r2SCAN, of the electrons alone, at long wavelengths run on Pb2(BO3)F [No. 176] finished: n = 1.988, Δn = 0.118
r2SCAN+rVV10 run on demicheleite-(Cl) (BiSCl) [Pnma] (remark: without LO-TO splitting) finished: maximum zone-center phonon frequency (no LO-TO splitting) = 291 cm-1
r2SCAN+rVV10, harmonic run on BaAg2S2 [No. 164], element: Ba finished: lowest zone-center optical phonon frequency (dispersion-corrected r2SCAN, negative if imaginary) = 54 cm-1, highest zone-centre mode frequency from r²SCAN, neglecting LO–TO splitting = 261 cm-1, ω_min at cell-doubling q-points (r2SCAN, negative if imaginary) = 22 cm-1, most negative vibrational frequency with the r2SCAN meta-GGA (0 if all frequencies are real) = 0 cm-1, highest frequency in the r²SCAN phonon dispersion = 272 cm-1, ⟨ω_ph⟩ (r2SCAN) = 129 cm-1
PBEsol run on PtB (platinum monoboride) [No. 194] finished: magnetic moment = 0.00 μB/atom
r2SCAN run on CsAuTe [No. 51] finished: density = 6.18 g/cm³, energy above the lowest-energy combination of other phases = -53 meV per atom, atomization energy per atom = 2.96 eV per atom
r2SCAN+rVV10 run on InTe [R3m] finished: magnetic moment = 0.00 μB/atom
HSE06 run on AgIn2AsSe2 [No. 160] finished: computed band gap = 0.00 eV
r2SCAN run on Na2PdAs2 [No. 63] finished: density = 4.40 g/cm³, atomization energy per atom = 2.93 eV per atom
linear response in PBEsol run on LiGa2 [No. 194] finished: electron-phonon coupling constant λ = 0.78
r2SCAN run on NaZrMnH6 [No. 216] finished: magnetic moment = 0.00 μB/atom
a learned potential, harmonic, on a structure that the potential relaxed and DFT didn't run on Li2Si3B2O10 [No. 152] finished: lowest zone-center optical phonon frequency (MLIP, imaginary shown as negative) = 48 cm-1, MLIP highest zone-center phonon frequency without the non-analytical correction = 1247 cm-1, lowest phonon frequency at cell-doubling wavevectors from a machine-learning potential (negative if imaginary) = 31 cm-1, frequency of the most unstable phonon mode with a machine-learned interatomic potential (negative, or 0 if all modes are stable) = 0 cm-1, highest phonon frequency from a machine-learned interatomic potential = 1256 cm-1, average phonon frequency from a machine-learning interatomic potential = 591 cm-1
PBEsol, for the best-conducting or the mean polarisation run on BaPd3Pt2 [P6/mmm], wavelength: 633, thickness: 10 finished: first plasmon energy E_p (best-conducting or mean polarisation) = 7.05 eV
r2SCAN run on SrAgO2 [No. 123] finished: lowest plasma energy ħω_p over all polarisations = 0.69 eV, flat-surface solar absorptance = 52 %, Q_LSP (−ε′/ε″) at 633 nm = 0.39, optical reflectance for 633 nm light = 51 %, T_vis (daylight, 10 nm thick film) = 89 %, reflectivity difference ΔR between polarisations at λ = 633 nm = 58 points
r2SCAN+D4 run on Bi2Po2Se [R-3m] finished: density = 8.81 g/cm³, energy above the lowest-energy combination of other phases = -13 meV per atom
the Bethe-Salpeter equation (on r2SCAN's bands) run on KBH4 (potassium tetrahydridoborate) [No. 186] finished: lowest singlet exciton binding energy from the Bethe–Salpeter equation = 1.738 eV, splitting between the lowest singlet and the lowest bright exciton = 30 meV, total oscillator strength of the lowest bright exciton = 5.57 per nm³, oscillator strength f of the lowest-energy bright exciton, maximized over light polarization = 8.4 per nm³
r2SCAN+rVV10 run on CsRa2LuS4 [No. 65] finished: computed band gap = 2.38 eV